Calculated properties

monoclinic calcium titanium fluoride CaTi2F10 in C2
functional: HSE
calculated minimum direct energy gap: 6.57 eV
calculated electronic band gap Eg with SOC included: 6.54 eV

Ca4Ag5Si3 in Cm
functional: r²SCAN
D(EF): 0.34 per eV per atom

tetragonal strontium rhodium platinum germanide SrRhPtGe2 in P4/nmm
functional: r²SCAN
maximum ρλ over the transport axes: 39.3 ×10⁻¹⁶ Ω m²

orthorhombic Ba2SrCaSb2O in Immm
functional: r²SCAN + spin-orbit coupling
electronic band gap at the r2SCAN+SOC level: 0.56 eV

La2Co2SnGeC in Cm
functional: r²SCAN
average QTAIM charge of La: 1.53 e
average QTAIM charge of Co: -0.29 e
average QTAIM charge of Sn: -0.59 e
average QTAIM charge of Ge: -0.71 e
average QTAIM charge of C: -1.18 e

ZrVSi in I4/mmm
functional: r²SCAN
unscreened plasma energy of the conduction electrons: 3.39 eV
minimum unscreened ħω_p over polarizations: 2.62 eV
lowest volume plasmon energy Ep: 18.01 eV
absorptance averaged over the solar spectrum in the opaque limit: 44 %
visible light transmittance of a 10 nm film: 22 %
width of the photon-energy range with hyperbolic dispersion: 0.00 eV

trigonal BaSnP2Se8 in P-3
functional: r²SCAN+rVV10
shear modulus: 22.7 GPa
Young's modulus: 55.8 GPa
Poisson ratio (ν): 0.23
volumetric mass density: 4.98 g cm⁻³
K: 33.9 GPa
universal anisotropy index A^U: 0.32

rhombohedral strontium magnesium telluride SrMgTe2 in R-3m
functional: r²SCAN+rVV10
calculated minimum direct energy gap: 2.77 eV
calculated electronic band gap Eg with SOC included: 1.94 eV